Calculated properties

Within ωB97M-V/SMD//B3LYP-D4, aqueous In-N scission with HF2⁻ as the etching species (InCl2(H2O)-NHIn(OH)2(H2O) cluster for InN) (plus 3 explicit H2O, etchant conc. 1 M, route beginning with attachment of the incoming group to the metal) (remark: this method missed its lab check; the metal has fewer neighbors than in many solids, so may react far more easily than its film; the metal may hold too few waters; ωB97M-V's barriers on metals are below measured ones; forms with a further bridge, which can be much lower, were left out) is found to have a Gibbs free energy of activation ΔG‡ at 25 °C for the greatest climb from the reactants or any previously reached minimum (whether or not on the path) of 69.3 kJ mol⁻¹ and a base-10 logarithm of the per-bond Eyring rate in s⁻¹ at 25 °C and an etchant concentration of 1 mol L⁻¹ of 0.7. Within ωB97M-V/C-PCM//B3LYP-D4, the aqueous oxidation of the Si(OH)-Si back bond at a corner site of an H-capped Si10 cluster modelling silicon (111), by H2O2 with HCl (3 explicit H2O added, c(etchant) = 1 mol/L, etchant parts already associated, alternative path other than the lowest, one-step oxidation) (remark: this method missed its lab check; probably too high, as this functional overestimates saddles with a long O-O bond) is found to have an effective activation Gibbs energy at 25 °C (maximum rise above the lowest preceding minimum, reactants included) of 134.6 kJ mol⁻¹.